First-principles data

Task: estimate the r²SCAN molecular dynamics result for the recoil ejection of Hf from the surface of a-HfO₂ with each replaced O exchanged for 2 F, 0.8 per nm², starting from the bare surface (kick along the outward normal to the Hf atom, which has 5 Hf-O and 1 Hf-F bonds to the surface and lies 1.08 Å below the highest atom, 1.19 nm² cell at 0 K, one trajectory after a recoil of 19.77 eV, the departing fragment being the kicked atoms with any ligands that hung on them, less any that have broken away) (remark: a learned potential made the glass).
Answer: rise of the departing fragment (at 109.08 fs) 3.51 Å, rise of the departing fragment (at 139.98 fs) 4.00 Å, rise of the departing fragment (at 170.22 fs) 4.50 Å, rise of the departing fragment (at 207.82 fs) 5.03 Å and rise of the departing fragment (at 246.99 fs) 5.51 Å